According to HSE06-D3(BJ)//r2SCAN+rVV10, the reaction O-H* + MoCp2H2 → O-MoH(C5H5)2* + H2 (MoCp2H2 = bis(cyclopentadienyl)dihydridomolybdenum) on amorphous HfO2 with 6.7 OH per nm² (1.19 nm² cell) (remark: r2SCAN+rVV10 missed its lab check on barriers; one patch of a glass that a learned potential made) has a barrier height measured from the adsorbed state of 2.40 eV and a saddle-point energy relative to the isolated reactants of 0.79 eV.